clean InP(110), reaction SiH4(g) → SiH3* + H* (dissociative adsorption; SiH3 goes to the P atom and H to the In atom) at two top atoms that surface each other across a trough (bare In and bare P), 1.47 nm² cell by r²SCAN+rVV10 => final-state Si–P bond length (new bond) 2.25 Å, final-state H–In bond length (new bond) 1.74 Å